First-principles data

r²SCAN+U run on BaNi2Cl6 (P-1, triclinic) finished: D_calc = 3.27 g cm⁻³, energy relative to competing phases = 48 meV/atom
DFT (PBEsol) run on Cr2O3 (R-3c, rhombohedral) finished: D_calc = 5.43 g cm⁻³, energy relative to competing phases = -108 meV/atom; vs experiment: density 5.21 g/cm³ (eskolaite, 298 K)
r²SCAN+U+rVV10 run on CuFe(CO3)2 (P21, monoclinic) finished: cell volume per atom = 10 Å³ per atom
r²SCAN+rVV10 run on TaSe5 (P21, monoclinic), no spin finished: ΔEf = -0.4 eV atom⁻¹
r²SCAN+U run on NiPd2O3 (Cm) finished: D_calc = 7.76 g cm⁻³, energy relative to competing phases = 34 meV/atom, electronic DOS g(EF) = 0.19 per eV per atom
r²SCAN+rVV10 run on SnMoN (P-1) finished: ΔEf = -0.3 eV atom⁻¹
DFT (r2SCAN) run on Li4Fe3CoAs4 (Pban) finished: ΔEf = -0.5 eV atom⁻¹
hybrid DFT (HSE06) run on Mg2FeH6 (Fm-3m, cubic) finished: calculated Eg (direct) = 4.25 eV
DFT (r2SCAN) run on LiCo2Si (Fm-3m), (210) surface, no spin finished: surface energy = 2.4 J m-2
r²SCAN+rVV10 run on CrGeV2O6 (R3) finished: D_calc = 5.45 g cm⁻³, energy relative to competing phases = 53 meV/atom, E_coh per atom = 5.83 eV atom⁻¹
DFT (r2SCAN) run on Ca2ZrO3 (Pm, monoclinic) finished: cell volume per atom = 14 Å³ per atom
DFT (r2SCAN) run on SrMn2PtTe6 (P1, triclinic) finished: D_calc = 6.10 g cm⁻³, energy relative to competing phases = 57 meV/atom, E_coh per atom = 3.48 eV atom⁻¹, electronic DOS g(EF) = 0.16 per eV per atom
DFT (r2SCAN) run on Mg3TiO5 (C2/m, monoclinic) finished: cell volume per atom = 10 Å³ per atom
DFT (r2SCAN) run on BaSrY2S5 (Pbam, orthorhombic) finished: ΔEf = -2.4 eV atom⁻¹
DFT (r2SCAN) run on CuSiO (C222, orthorhombic) finished: net spin moment = 0.0 Bohr magnetons per atom
BEEF-vdW run on PdPtZn2 (I4/mmm, tetragonal), species: Zn, start: crystal finished: ΔE for loss of Zn as a solid = 0.92 eV per Zn atom, first-step mass loss due to Zn release = 7.6 %
r²SCAN+U run on YCo(BO3)2 (R-3, rhombohedral) finished: ΔEf = -2.7 eV atom⁻¹
r²SCAN+rVV10 run on SiOS (I212121) finished: bulk modulus B = 38 GPa
DFT (r2SCAN) run on Ti4MnInGaAl (Pmmm, orthorhombic), (100)-oriented surface finished: WF = 4.4 eV
DFT (r2SCAN) run on Mn3As4 (C2/m, monoclinic) finished: maximum local magnetic moment = 3.34 μ_B, spontaneous magnetization = 0.85 T, absolute DOS spin polarization at EF = 55 %, FM stabilisation energy against the most favourable competing order = 29 meV per magnetic atom
r²SCAN+rVV10 run on Y2Zn2Se5 (P-4m2, tetragonal) finished: D_calc = 5.42 g cm⁻³, energy relative to competing phases = 20 meV/atom, E_coh per atom = 4.41 eV atom⁻¹
r²SCAN+rVV10 run on CsTlGe2Te3 (P213) finished: cell volume per atom = 35 Å³ per atom
DFT (r2SCAN) run on FeHf2ZrN5 (P63/mmc, hexagonal) finished: net spin moment = 0.0 Bohr magnetons per atom
DFT (r2SCAN) run on VS (P63/mmc) finished: ΔEf = -1.3 eV atom⁻¹; vs experiment: formation enthalpy -188 kJ/mol (B8, 298 K)
r²SCAN+U run on Mn2NbO6 (P42nm, tetragonal) finished: G-modulus = 81 GPa, E = 216 GPa
DFT (r2SCAN) run on ZrRe4B5 (Cmcm, orthorhombic) finished: ΔEf = -0.3 eV atom⁻¹
r²SCAN+U run on MgMnO2 (I-42d) finished: bulk modulus B = 122 GPa
DFT (r2SCAN) run on Y2MnCo8Cu (P-6m2, hexagonal) finished: G-modulus = 48 GPa, E = 129 GPa
DFT (r2SCAN) run on MnSnO4 (I41md, tetragonal) finished: maximum local magnetic moment = 2.49 μ_B, spontaneous magnetization = 0.00 T, FM stabilisation energy against the most favourable competing order = -16 meV per magnetic atom
DFT (r2SCAN) run on MnNi3 (P63/mmc, hexagonal) finished: net spin moment = 1.4 Bohr magnetons per atom; vs experiment: MnNi3 (Cu3Au type, Pm-3m): saturation moment per atom 1.1 μB (0 K, ordered)
DFT (r2SCAN) run on Lu2ScFe2Si3 (Cmcm) finished: maximum local magnetic moment = 2.04 μ_B, spontaneous magnetization = 0.00 T, absolute DOS spin polarization at EF = 0.00 %, FM stabilisation energy against the most favourable competing order = -98 meV per magnetic atom
r²SCAN+U run on Sr2YMnO5 (Pmma) finished: D_calc = 5.29 g cm⁻³, energy relative to competing phases = 120 meV/atom